According to DFT (r2SCAN), Tl2SrF8 (C2/m) has a 6s-projected electron count per Tl site in the occupied bands of 0.6, an occupied Tl 6s band center relative to the valence band maximum of -4.51 eV, a 6p-projected electron count per Tl site in the occupied bands of 0.5, an occupied Tl 6p band center relative to the valence band maximum of -2.48 eV, a 2p-projected electron count per F site in the occupied bands of 5.6 and an occupied F 2p band center relative to the valence band maximum of -1.38 eV. At the DFT (r2SCAN) level, Y3MgPd2CuAl2 (Amm2) (remark: metallic, and in good metals electrons carry most of the heat) shows a Pugh's ratio B/G of 2.45, a compressional wave velocity of 4.87 km/s, a shear sound velocity of 2.50 km/s, a mean sound velocity vm of 2.80 km/s, a Debye temperature (ΘD) of 307 K and a lower limit of lattice thermal conductivity of 0.74 W m-1 K-1. At the DFT (r2SCAN) level, the La-Ir-Pt compound La4IrPt2 (C2/m) shows an unscreened plasma energy of the conduction electrons of 3.10 eV, a lowest principal unscreened plasma frequency of 2.78 eV, a lowest plasmon excitation energy of 11.44 eV, a plasmonic quality factor −ε1/ε2 at 633 nm of 0.06, a solar absorptivity of the opaque material of 48 % and a daylight transmission at 10 nm thickness of 36 %. At the DFT (r2SCAN) level, GdPdTl (P-62m) shows a free-carrier plasma frequency of 3.59 eV, a r.m.s. Fermi speed of 4.61 ×10⁵ m/s, a λ × ρ0 of 19.3 ×10⁻¹⁶ Ω m², a min. plasma freq. of 3.09 eV, a max. plasma freq. of 4.43 eV and a resistivity × MFP along the best axis of 12.6 ×10⁻¹⁶ Ω m².